half-Heusler GdPtBi
functional: DFT-PBE
volume: 26.1 Å³/atom

MgBi2O6 (P42/mnm)
functional: r2SCAN+D3(BJ)
formation energy: -1.43 eV/atom

ZrNbC2 (R-3m), (11-20) surface, 9.6 Å film
functional: DFT-PBEsol
work function: 3.56 eV

NiH, film, in (001) orientation,, ~9 Å thick, outermost Ni replaced by Li
functional: DFT (LDA)
density of states within about 0.2 eV of the Fermi level: 0.309 states/eV per atom

Li, film, in (110) orientation,, ~7 Å thick, outermost Li replaced by Ag
functional: DFT (LDA)
work function: 4.22 eV

Ti2ZrCN2(110) slab (I4mm), 8.7 Å thin film
functional: vdW-DF-cx
density of states within about 0.2 eV of the Fermi level: 0.276 states/eV per atom

InAl2As3 (P3m1)
functional: HSE06@PBE
computed band gap: 1.58 eV

ordered Ta0.5Nb0.5N(10-10) slab (P-3m1), 5.0 Å thin film
functional: DFT-PBEsol
mean distance to the nearest neighbour: 2.105 Å
distance between the film's outermost nuclei: 3.783 Å
shortest distance between two atoms: 2.073 Å